interstitial H in amorphous In-Ga-Zn oxide (In:Ga:Zn = 1:1:2) by HISS + transition-state theory with r2SCAN prefactors (remark: a learned potential made the glass; the activation energy is too high, to judge by measurements) → standard deviation over samples of the activation energy of the defect's diffusivity at charge +1, 100 to 400 °C 0.17 eV
interstitial hydrogen in amorphous indium tin oxide (In:Sn = 9:1) by r2SCAN + transition-state theory (remark: a learned potential made the glass; the activation energy is too high, to judge by measurements on In-Ga-Zn oxides) → standard deviation over samples of the activation energy of the defect's diffusivity at charge +1, 100 to 400 °C 0.10 eV
oxygen vacancy (V_O) in amorphous indium gallium zinc oxide with In:Ga:Zn = 2:1:1 by HISS + transition-state theory with r2SCAN prefactors (remark: a learned potential made the glass; not checked against measurements) → standard deviation over samples of the activation energy of the defect's diffusivity at charge +2, 100 to 400 °C 0.20 eV